DFT results

Formula  Space group  Case  Functional  Formation energy [eV per atom]
Zr₂CuSb₃  P2₁/m, monoclinic  non-spin-polarized  DFT-r2SCAN  -0.5